First-principles data

When a Ga atom (bonded to 4 O; 3.80 Å from the defect) at an O vacancy holding one H (charge +1; as H on metal; the missing O was bonded to 1 In, 1 Ga and 1 Zn; nearest metals In at 2.1 Å, Zn at 2.4 Å, Ga at 3.3 Å, In at 3.5 Å and Zn at 3.7 Å) in amorphous InGaZnO4 of low density (5.24 g/cm³) is calculated with LAK on r²SCAN geometries (remark: such values missed their lab check; a learned potential made the glass; includes a lasting rearrangement of the glass; the sign means little, as η is near 1), the ⁷¹Ga quadrupolar coupling constant C_Q is -13.0 MHz.